At the r2SCAN+rVV10 level, the band of the umbrella of CH3 bonded to O (3 modes per cell) at the reacting site after the step O-H* + Si(nPr)(OMe)3 → O-Si(OMe)3* + C3H8 on SiO2(101) (α-cristobalite, 4.9 single silanols/nm²) (cell area 1.6 nm²) (remark: such values missed their lab check in r2SCAN+rVV10; the product may have lower forms) shows an intensity-weighted mean harmonic frequency of 1474 cm⁻¹ and a harmonic band position after H → D exchange of 1105 cm⁻¹.